DFT results

At the r2SCAN+rVV10 level, a surface Cu atom (bonded to 8 Cu, and to Cl of the adsorbate; 0.1 Å above the adsorbate-free surface's top heavy atom; one of 2 alike) beside intact adsorbed BCl3 on bare Cu(100) (coverage 0.99 per nm²) shows a shortest Cu–Cu bond length of 2.46 Å, a longest Cu–Cu bond length of 2.60 Å and a length of the Cu-Cl bond to the adsorbed species of 2.49 Å.